Computed values

a-Al<sub>2</sub>O<sub>3</sub>-coated a-In<sub>3</sub>GaZn<sub>2</sub>O<sub>8</sub>, In atom (bonded to 5 O at 2.06 to 2.34 Å; 5.3 Å from the defect's centre; 7.0 Å into the amorphous In3GaZn2O8 from the other interface) at an O vacancy with added N (charge +4; spin moment 1 μB; 6.9 Å into the amorphous In3GaZn2O8 from the interface) in a stack
functional: HSE06 ΔSCF
remark: atoms' shifts narrowly missed their lab check; one small model of the interface; the mean of any spin-split line; includes a wider rearrangement of the stack; an unsure alignment; atoms move off their sites
In 3d chemical shift from the average binding energy in the bulk-like region of the amorphous In<sub>3</sub>GaZn<sub>2</sub>O<sub>8</sub> in the absence of the defect: 0.60 eV

non-crystalline In–Ga–Zn oxide with [In]:[Ga]:[Zn] = 2:1:2, In atom (with a share of the trapped electrons; neighbours O at 2.14, 2.15 and 2.35 Å; nearest metal Zn at 2.71 Å; 3.26 Å from the defect) at interstitial H (charge -1; as a hydroxyl; nearest metals Ga at 2.3 Å, Zn at 2.4 Å, In at 2.9 Å, Zn at 3.1 Å and In at 3.3 Å)
functional: HSE06 ΔSCF on r2SCAN geometries
remark: not checked against measurements; a learned potential made the glass; the structure isn't a minimum in HSE06; metals trap two of the electrons, and in HSE06 such forms are almost never as stable as charge +1; includes a lasting rearrangement of the glass; without the cell's charged background, about 0.2 eV higher per unit of positive charge
In 3d core-level binding energy shift relative to the In average in the defect-free film: -0.38 eV